First-principles data

Cu2RhAl3 (space group P4/mmm)
functional: BEEF-vdW
atomic volume: 13.6 Å3/atom

FeSi-type CoSi, under biaxial strain of +3% in the (110) plane
functional: GFN1-xTB (tight binding)
atomic volume: 11.8 Å3/atom

C6H6N2O2Te (space group P-1), at 1 GPa
functional: rVV10
atomic volume: 10.7 Å3/atom

Pd₄NiCuSn₂ (space group Pmmm)
functional: MACE-MPA-0 (machine-learned potential)
atomic volume: 15.7 Å3/atom

NaCa2GaO4 (space group I-42m)
functional: MACE-MPA-0 (machine-learned potential)
remark: doubtful: it relaxed to a cell whose proportions differ from the given one's by over 8%
atomic volume: 15.9 Å3/atom

NaZrPO₅ (space group C2/c)
functional: r2SCAN
atomic volume: 12.8 Å3/atom

Ti₈Ni (space group I4/mmm), 12 GPa
functional: PBEsol
atomic volume: 14.3 Å3/atom

LiCoSe₂ (space group R3̄m)
functional: HSE03
atomic volume: 16.8 Å3/atom